Relaxed structures from a DFT study of a free-standing (011) film of 8 cation layers cut from polar orthorhombic (Pca21) HfO2; polar axis c, with 1 NH3 taken up on each face per 37 Å² cell

They can include metastable forms, forms that only their symmetry keeps from distorting, and reference structures, such as a clean host or a free molecule. Many lattices were held, and may come from another functional. Learned potentials proposed many of the starting structures, and made any amorphous part.

A film (6 H, 16 Hf, 2 N and 32 O atoms), relaxed in r2SCAN+rVV10:
56
Lattice="5.2247 0 0 0 7.1084 0 0 0 31.2" pbc="T T F"
H 4.145 7.029 6.998
H 5.12 5.711 7.051
N 4.717 6.455 7.607
H 3.692 5.074 8.8
O 1.467 1.745 9.296
O 4.157 1.717 9.275
Hf 0.211 0.099 9.412
O 3.644 4.464 9.567
O 1.024 5.216 9.618
Hf 0.23 3.31 9.823
Hf 2.877 1.619 10.92
O 4.034 6.854 10.898
O 1.43 0.079 11.21
Hf 2.481 5.358 11.193
O 1.733 3.348 11.376
O 4.46 2.867 11.478
O 3.824 5.095 12.78
O 1.24 5.362 12.939
Hf 5.071 6.997 12.9
O 3.33 1.055 12.98
Hf 0.197 3.553 13.159
O 0.766 1.568 13.478
O 4.104 3.313 14.641
Hf 2.839 5.192 14.714
Hf 2.508 1.708 14.783
O 1.53 3.581 14.765
O 4.565 6.432 14.8
O 1.914 6.873 15.247
O 3.816 1.526 16.377
O 1.221 1.796 16.54
Hf 5.087 3.372 16.621
O 3.367 4.637 16.621
Hf 0.167 7.088 16.614
O 0.76 5.115 16.998
O 4.02 6.859 18.144
Hf 2.779 1.615 18.289
Hf 2.441 5.3 18.343
O 1.407 0.026 18.354
O 4.541 2.77 18.463
O 1.85 3.329 18.785
O 3.883 4.995 19.793
Hf 5.014 6.927 20.111
O 3.314 1.055 20.198
O 1.286 5.369 20.199
Hf 0.188 3.459 20.334
O 0.756 1.488 20.685
Hf 2.834 5.067 21.621
O 3.949 3.286 21.722
O 4.421 6.296 21.884
Hf 2.494 1.748 21.978
O 1.473 3.523 21.984
N 1.883 6.731 22.708
H 0.873 6.602 22.823
H 2.287 6.852 23.638
O 3.104 1.702 23.866
H 3.761 2.314 24.202

A film (6 H, 16 Hf, 2 N and 32 O atoms), relaxed in r2SCAN+rVV10:
56
Lattice="5.2247 0 0 0 7.1084 0 0 0 31.9" pbc="T T F"
H 1.699 6.964 7.009
H 0.353 0.717 7.471
H 0.328 6.164 7.505
N 0.905 6.99 7.636
O 2.421 1.695 9.591
O 2.42 5.196 9.591
O 5.195 5.173 9.65
O 5.197 1.715 9.652
Hf 1.285 7.001 9.947
Hf 1.276 3.445 10.034
Hf 3.83 1.67 11.139
Hf 3.83 5.22 11.137
O 2.713 3.446 11.436
O 2.735 7 11.365
O 0.006 6.998 11.524
O 5.218 3.445 11.577
O 4.163 1.657 13.269
O 4.166 5.233 13.27
O 1.454 1.666 13.402
O 1.455 5.223 13.399
Hf 0.421 3.444 13.635
Hf 0.414 7 13.609
Hf 2.922 1.664 14.901
Hf 2.923 5.227 14.895
O 1.886 3.447 15.124
O 1.871 6.997 15.124
O 4.394 3.438 15.227
O 4.389 7.004 15.214
O 3.388 1.668 16.973
O 3.391 5.226 16.967
O 0.7 1.67 17.082
O 0.667 5.212 17.061
Hf 4.868 3.426 17.295
Hf 4.876 7.01 17.273
Hf 2.163 1.653 18.621
Hf 2.133 5.219 18.551
O 1.116 3.437 18.802
O 1.114 6.997 18.783
O 3.616 3.412 18.916
O 3.658 7.049 18.903
O 2.636 5.292 20.561
O 5.162 5.235 20.664
O 2.586 1.533 20.75
O 5.078 1.759 20.81
Hf 4.016 3.508 20.995
Hf 4.133 7.026 20.98
Hf 1.377 5.234 22.124
Hf 1.305 1.904 22.327
O 2.636 3.535 22.446
O 0.461 7.046 22.428
O 0.156 3.597 22.591
O 3.044 6.496 22.7
H 2.887 0.075 23.424
N 2.03 1.35 24.24
H 2.581 2.011 24.775
H 1.523 0.761 24.891
